{"compound": "hydrogen interstitial in low-density a-InGaZnO4 with a density of 4.75 g cm⁻³", "system": "charge -1, H bonded to an O whose In neighbours lie at 2.24, 2.25, 2.26 Å, next O at 2.17 Å from the H", "method": "r2SCAN", "remark": "a learned potential made the glass; this method's wavenumbers just missed their lab check", "harmonic O–H bond-stretching wavenumber [cm⁻¹]": 3561, "O–H bond length [Å]": 0.976, "net Bader charge of H [e]": 0.62}